DFT results

1. titanium monosilicide (TiSi) (Pnma), interstitial sulfur diffusion, in the fastest direction, along [010], under 1 bar of S2, as if the solution stayed dilute and no compound formed: PBEsol + harmonic transition-state theory on rescaled r²SCAN geometries and vibrations (remark: not checked against measurements) common logarithm of the permeability coefficient in atoms per metre per second at 100 °C -28.6, common logarithm of the permeability coefficient in atoms per metre per second at 400 °C -8.2, common logarithm of the permeability coefficient in atoms per metre per second at 800 °C 1.3